First-principles data

Within HSE06, tetragonal Pb4GeTe5 (I4/mmm, #139) is found to have an atomic volume of 33 A^3/atom. Within SevenNet-l3i5+D3(BJ) (machine-learned potential), tetragonal Cs2NaAuO (P4/mmm, #123) is found to have an elastic stiffness constant C44 of 10.32 GPa, a Poisson's ratio from the Hill-averaged bulk and shear moduli of 0.258, a speed of sound (longitudinal, polycrystalline) of 2.516 km/s, a polycrystalline shear wave velocity of 1.437 km/s and a θ_D from elastic constants of 150.5 K. tetragonal SnO2 (I-4, #82) was studied in WC (remark: doubtful: it includes the strain energy of another functional's geometry), where its formation enthalpy equals -1.2 eV per atom. As measured, SnO2 (tetragonal, P42/mnm) has a formation enthalpy of -580.7 kJ/mol (298 K). tetragonal ScNb2Si (P4/mmm, #123) was studied in PET-OMat-S (machine-learned potential) (remark: doubtful: the cell is unstable against strain in DFT), where its elastic stiffness constant C44 equals 50.80 GPa and its Poisson's ratio from the Hill-averaged bulk and shear moduli equals 0.322.